Simulation summary

1. amorphous GaZnO_x (Ga/Zn = 1/5), Zn atom (bonded to 4 O; 3.63 Å from the defect) at an O vacancy holding one H (charge +1; as H on metal; the missing O was bonded to 1 Ga and 2 Zn; nearest metals Ga at 1.8 Å, Zn at 1.9 Å, Zn at 2.4 Å, Zn at 3.3 Å and Zn at 3.6 Å): r2SCAN (remark: not checked against measurements; a learned potential made the glass; without the cell's charged background, about 0.2 eV higher per unit of positive charge; with the core hole its sign may differ) initial-state Zn 1s core-level binding energy shift relative to the Zn average in the defect-free film 0.13 eV, initial-state ΔBE(Zn 1s) vs. the same atom without the defect 0.15 eV